First-principles data

HfSi3C2Ge2 (P3m1); DFT (PBE); crystallographic density D$_x$: 5.888 g/cm3; average nearest-neighbor distance ⟨d$_{NN}$⟩: 2.119 Å; a: 3.219 Å; lattice constant c: 13.57 Å; average distance from the Hf site to the atoms in its nearest-neighbour shell: 2.225 Å
ordered Zr$_{0.5}$Ti$_{0.5}$H (Pmmm, orthorhombic); DFT (PBE); mean atomic volume: 11.6 Å3/atom
ordered In$_{0.5}$Ga$_{0.5}$S, isolated sheet, biaxial in-plane strain ε = -2%; HSEsol; calculated direct gap E$_g$,dir: 3.200 eV
Ga$_2$InN$_2$Sb (P3m1, trigonal); PET-OMAD-S (machine-learned potential); elastic stiffness c44: 0.87 GPa; Voigt-Reuss-Hill Poisson ratio ν$_{VRH}$: 0.393